- orthorhombic ZnCoPdO4(1 0 1) (space group Imma, No. 74), half a layer of Co termination above Zn: DFT-r2SCAN azimuthally averaged tensile surface stress -1.7 N/m
- hexagonal CaZnOS (space group P6_3mc, No. 186), Eu substituting for Ca: r²SCAN with HSE06 band edges number of unpaired electrons in the +1 charge state 6, number of unpaired electrons in the 0 charge state 7
- baddeleyite-type HfO2, In substituting for Hf paired with Sc substituting for Hf: DFT-HSE06 pair binding energy for In_Hf (q = 0) + Sc_Hf (q = 0) -> (In_Hf-Sc_Hf) (q = 0) (isolated defects minus complex) 0.20 eV, pair binding energy for In_Hf (q = 0) + Sc_Hf (q = -1) -> (In_Hf-Sc_Hf) (q = -1) (isolated defects minus complex) 0.17 eV, pair binding energy for In_Hf (q = -1) + Sc_Hf (q = -1) -> (In_Hf-Sc_Hf) (q = -2) (isolated defects minus complex) -0.17 eV
- ilmenite-type NiMnO3 (space group R-3), (0001) surface, ending in Ni over 3 O, from the bulk band edges: r²SCAN+U EA 3.51 eV
- TaCr2 (space group Fd-3m), (110) surface, ending in Cr over TaCr and, on the other side, ending in TaCr over Cr: DFT-r2SCAN surface energy averaged over both terminations 3.54 J/m^2, azimuthally averaged mean surface stress (tensile > 0) 3.4 N/m
- NiSi3P3 (space group P21), (010) surface, ending in Si over Si and 2 Si: DFT-r2SCAN work function Φ 5.17 eV
- Dy3InS6 (space group Pnnm), (110) surface, ending in S (out of In2S4) over S, from the bulk band edges: DFT-HSE06 (remark: 4f levels left out) ionization potential (IP) 6.34 eV
- monoclinic La4Al2O9 (space group P2_1/c, No. 14), O self-interstitial, in the growth environment that most promotes this defect: r²SCAN with HSE06 band edges (remark: further charges may be stable) defect formation energy at mid-gap 0.90 eV
- rhombohedral YBiO3 (space group R3c, No. 161), Sn substituting for Bi: DD-RSH-CAM transition level ε(+1/−1) measured from the VBM 2.80 eV, transition level ε(+1/−1) measured down from the CBM 2.26 eV
- antifluorite Mg2C, vacant Mg site, in the growth environment that most promotes this defect: r²SCAN with HSE06 band edges ΔEf(q = -2) with the Fermi energy at the VBM 3.06 eV
- spodumene (LiAlSi2O6), antisite Li on the Al sublattice: r²SCAN with HSE06 band edges (remark: further charges may be stable) ZPL energy for electron capture by the -1 charge state 4.80 eV, relaxation energy for electron capture in charge state -1 1.56 eV, mean energy of the phonons coupled to electron capture by a center of charge -1 86 meV, Huang–Rhys factor S (lower bound, electron capture, q = -1) 18.2, classical electron capture barrier ΔEb (initial charge -1) 1.69 eV, Eem (radiative e⁻ capture, initial charge -1) 3.25 eV
- trigonal CaZn2Sb2 (space group P-3m1, No. 164), C substituting for Sb: r²SCAN+rVV10 with HSE06 band edges transition level ε(0/−1) measured from the VBM 0.01 eV, transition level ε(0/−1) measured down from the CBM 0.49 eV